First-principles data

## tetragonal ordered Al0.5In0.5P [P-4m2]
DFT-PBE results
energy of mixing from InP and AlP in the F-43m structure: 15.78 meV/atom

## cubic ordered Al0.75In0.25P [P-43m]
DFT-PBE results
energy of mixing from InP and AlP in the F-43m structure: 12.83 meV/atom